{"formula": "Ag2As2S3Te2Se", "sg": "Cm", "xc": "PBE", "density [g/cm³]": 4.568, "mean distance to the nearest neighbour [Å]": 2.466, "lattice constant a [Å]": 10.60, "lattice constant b [Å]": 8.196, "lattice constant c [Å]": 8.047, "β of the conventional cell [°]": 124.1}
{"formula": "indium silver gold oxide In2Ag5AuO4", "sg": "Pm", "xc": "PBE", "density [g/cm³]": 7.103, "mean distance to the nearest neighbour [Å]": 2.112, "lattice constant a [Å]": 4.834, "lattice constant b [Å]": 7.820, "lattice constant c [Å]": 6.370, "β of the conventional cell [°]": 90.29}